First-principles data

[DFT (PBEsol)] Ir3CuAl4 (space group P4/mmm): density of states N(E) averaged over approximately E_F ± 0.2 eV = 0.327 states/eV per atom, shear modulus (VRH average) = 85.67 GPa, aggregate Young's modulus Y (VRH) = 226.9 GPa, elastic constant C11 = 355.4 GPa, elastic constant C12 = 106.4 GPa, elastic constant C13 = 182.4 GPa
[r2SCAN+D3(BJ)] Zr₂O (space group P3̄1m, no. 162): density of states N(E) averaged over approximately E_F ± 0.2 eV = 0.379 states/eV per atom